DFT results

AlN(000-1)-(2×2)-Al_ad, clean surface, neutral Sc atom on Al's site, 1.00 nm² surface cell by r2SCAN+rVV10 (remark: this method missed its lab check) => segregation energy from the sixth atomic layer to an adatom's place (negative if favourable) -1.87 eV, segregation energy from the sixth atomic layer to the second atomic layer (negative if favourable) -1.41 eV, segregation energy from the sixth atomic layer to the fourth atomic layer (negative if favourable) -0.01 eV